When a C atom (in C16H41HfN4; bonded to 3 H and C; one of 8 alike) of reacted Hf(NEt2)4 (turned into C16H41HfN4 (with H from the slab, on O)) on amorphous Al₂O₃ with 7.2 OH groups/nm² (at a coverage of 0.45/nm²) is calculated with r²SCAN+rVV10 (remark: one small patch, and a learned potential made the glass; the surface is metastable, as it has a lower form; other products may be lower), the bond length C-H is 1.09 Å, the bond length C-C is 1.53 Å and the height above the adsorbate-free surface's top heavy atom is 5.3 Å. When a C atom (in C2H5; bonded to 2 H and C, and to Zn of the surface) of reacted ZnEt2 (split into C2H5Zn (on O) and C2H5 (on Zn)) on ZnO(0001) (wurtzite, hydroxylated, 5.6 bridging OH/nm²) (at a coverage of 0.92/nm²) is calculated with r²SCAN+rVV10 (remark: the slab has an unscreened polarization field; other products may be lower), the bond length C-H is 1.10 Å, the bond length C-C is 1.53 Å, the bond length C-Zn (to the surface) is 2.00 Å and the height above the adsorbate-free surface's top heavy atom is 0.9 Å.